Computed values

We ran r²SCAN on a Zn atom (bonded to 4 O; 3.67 Å from the defect) at an O vacancy (charge 0; the missing O was bonded to 3 In and 1 Zn; nearest metals In at 1.9 Å, In at 2.2 Å, Zn at 2.3 Å, In at 2.3 Å and Zn at 3.2 Å) in amorphous mixed oxide of indium, gallium and zinc in the atomic proportions 4:2:3 (remark: such values missed their lab check; a learned potential made the glass; it may ionize in a larger cell) and found that its ⁶⁷Zn quadrupolar coupling constant C_Q is 15.6 MHz and its quadrupolar asymmetry parameter ηQ is 0.77.
When a Zn atom (bonded to 4 O; 3.31 Å from the defect) at an O vacancy holding one H (charge +1; as H on metal; the missing O was bonded to 1 In and 3 Zn; nearest metals Zn at 1.7 Å, Zn at 1.9 Å, In at 2.2 Å, Zn at 2.5 Å and Ga at 3.6 Å) in amorphous In-Ga-Zn oxide (In:Ga:Zn = 1:1:4) is calculated with HSE06 on r²SCAN geometries (remark: such values missed their lab check; a learned potential made the glass), the ⁶⁷Zn quadrupolar coupling constant C_Q is -19.2 MHz.
When a Zn atom (bonded to 4 O at 1.91 to 2.18 Å) in amorphous mixed oxide of indium, gallium and zinc in the atomic proportions 5:1:6 (defect-free, quenched sample 1) is calculated with LAK on r²SCAN geometries (remark: such values missed their lab check; a learned potential made the glass; the sign means little, as η is near 1), the ⁶⁷Zn quadrupolar coupling constant C_Q is -23.3 MHz.
We ran r²SCAN on a Zn atom (bonded to 4 O; to 3 O without the defect; 2.53 Å from the defect) at interstitial H (charge -1; as a hydroxyl; nearest metals Zn at 2.2 Å, In at 2.4 Å, Zn at 2.5 Å, In at 2.6 Å and Zn at 2.6 Å) in amorphous InZnO_x (In/Zn = 1/3) (remark: such values missed their lab check; a learned potential made the glass; it may ionize in a larger cell; metals trap two of the electrons, and in HSE06 such forms are almost never as stable as charge +1; includes a lasting rearrangement of the glass) and found that its ⁶⁷Zn quadrupolar coupling constant C_Q is -24.6 MHz and its quadrupolar asymmetry parameter ηQ is 0.78.
When a Zn atom (bonded to 4 O; 3.32 Å from the defect) at an O vacancy (charge 0; the missing O was bonded to 3 In; nearest metals In at 1.8 Å, In at 1.9 Å, In at 2.7 Å, Zn at 3.0 Å and Zn at 3.3 Å) in amorphous In-Zn oxide (In:Zn = 1:1) is calculated with HSE06 on r²SCAN geometries (remark: such values missed their lab check; a learned potential made the glass), the ⁶⁷Zn quadrupolar coupling constant C_Q is 17.4 MHz.
When a Zn atom (bonded to 5 O; 2.51 Å from the defect) at interstitial H (charge -1; as a hydroxyl; nearest metals Zn at 2.5 Å, Ga at 2.5 Å, In at 2.6 Å, In at 2.7 Å and Zn at 3.0 Å) in amorphous InGaZnO4 of low density (5.24 g/cm³) is calculated with HSE06 on r²SCAN geometries (remark: such values missed their lab check; a learned potential made the glass; metals trap two of the electrons, and in HSE06 such forms are almost never as stable as charge +1; includes a lasting rearrangement of the glass), the ⁶⁷Zn quadrupolar coupling constant C_Q is 21.6 MHz.
We ran HSE06 on r²SCAN geometries on a Zn atom (bonded to 4 O at 1.91 to 2.00 Å) in amorphous mixed oxide of indium, gallium and zinc in the atomic proportions 2:1:3 (defect-free, quenched sample 1) (remark: such values missed their lab check; a learned potential made the glass) and found that its ⁶⁷Zn quadrupolar coupling constant C_Q is -10.5 MHz.
We ran HSE06 on r²SCAN geometries on a Zn atom (bonded to 4 O at 1.97 to 2.02 Å) in amorphous mixed oxide of indium, gallium and zinc in the atomic proportions 1:1:2 (defect-free, quenched sample 5) (remark: such values missed their lab check; a learned potential made the glass) and found that its ⁶⁷Zn quadrupolar coupling constant C_Q is -10.9 MHz.